DFT results

YAgTi2O6 in I-42m by PBEsol -> calculated minimum direct band gap 1.441 eV
K2SbNbO6 in Pmm2, -2% biaxial strain in the (100) plane by r2SCAN -> electron effective mass m* 0.27 m_0
ordered Sn0.75Ge0.25Se in Pm, monoclinic, biaxially strained by -1% in the (001) plane by r2SCAN+rVV10 -> volume per atom 25.9 Å3/atom
I2LaN2Pd3 in Cc, monoclinic by PBE -> density of states within about 0.4 eV of the Fermi energy 0.385 states/eV per atom